Simulation summary

## ordered Bi₂S₁.₅Te₁.₅, 2D sheet, +1% in-plane uniaxial strain perpendicular to the shortest lattice vector
GGA-PBEsol results
lateral strain ε_lat (in-plane): -0.236 %

## Zn₅SSe₃Te in No. 44
RPBE results
ΔHf: -0.59 eV/atom

## TaHfN in No. 129
GGA-PBE results
cell volume per atom: 14.6 Å3/atom

## ordered AlSe₀.₅S₀.₅ in No. 31, uniaxial [001] strain of +1%
GGA-PBE results
lowest zone-center optical phonon frequency (negative if imaginary): 62.73 1/cm
⟨ε∞⟩: 6.223

## zinc-blende CdS
GW (G₀W₀@PBE) results
calculated minimum vertical band gap: 1.777 eV
measured: band gap 2.42 eV (sphalerite, 298 K)

## Pb₂CdBr₆ in No. 156
rev-vdW-DF2 results
crystal density: 5.630 g/cc
mean nearest-neighbour distance: 2.974 Å
unit-cell edge length a: 4.241 Å
lattice constant c: 19.06 Å
average nearest-neighbor distance at the 3-coordinate Br site: 2.974 Å

## Pb₂ZrTiO₆ in No. 99, uniaxial [100] strain of +1.5%
GGA-PBE results
remark: doubtful
electron effective mass: 0.91 m_e

## CaCdGeP₂ in No. 186
SevenNet-l3i5 (machine-learned potential) results
bulk modulus: 41 GPa